First-principles data

Nb3RbS6 in P-62m by r2SCAN+rVV10 -> mean atomic volume 24.5 Å^3/atom
BaBiCuS3 in P4/nmm by hybrid DFT (HSE06) -> computed band gap Eg 0.21 eV